crystal, case, method, remark, result
neutral THF loss from gaseous SnCl₂(thf) upon electron attachment to give SnCl₂⁻, thf: tetrahydrofuran, PBE0-D3(BJ)//ωB97X-D3(BJ), not checked against measurements, thermochemical threshold at 0 K -0.78 eV
amorphous In-Zn oxide (In:Zn = 1:3), "Zn atom (bonded to 4 O; 3.87 Å from the defect) at an O vacancy holding one H (charge +1; as H on metal; the missing O was bonded to 2 In and 2 Zn; nearest metals Zn at 1.8 Å, Zn at 2.3 Å, In at 2.5 Å, In at 2.6 Å and Zn at 2.8 Å)", LAK on r2SCAN geometries, such values missed their lab check; a learned potential made the glass, nuclear quadrupole coupling constant C_Q of ⁶⁷Zn 17.0 MHz